Crystal & Case & Method & Remark & Result \\
\hline
the reaction AlH(N(CH3)3)* → AlH* + N(CH3)3* on Mo(110) & - & optB88-vdW//rev-vdW-DF2 & the same calculation in rev-vdW-DF2 missed its lab check & intrinsic activation energy of the surface step, from the adsorbed reactant 1.21 eV \\
antimony on Si sites in the tetragonal MoSi2(110) / Ti-terminated TiN(111) coincidence interface & interfacial solute density of one atom per 0.71 nm², 4:9 surface cells in coincidence at 0.1°, TiN side strained by 0.9% and 0.6% & r²SCAN & not checked against measurements; an idealized interface, with no sites tried inside the TiN & segregation energy at the most stable site, relative to a substitutional site in bulk MoSi2 (negative = favorable segregation) -0.56 eV \\
Mo-for-Zr substitution in a freestanding 1T-phase ZrSe2 monolayer & - & r2SCAN+rVV10 & a lower bound, as the guest's own compounds aren't counted; not checked against measurements & formation energy of the neutral defect under Zr-rich conditions, with μ_Mo referenced to bcc Mo 3.89 eV; formation energy of the neutral defect under Se-rich conditions, with μ_Mo referenced to bcc Mo -0.60 eV \\
V on W (substitutional) in a freestanding 2H-WTe2 monolayer & - & r2SCAN+rVV10 & not checked against measurements & neutral-defect formation energy versus bcc V and bcc W -0.63 eV \\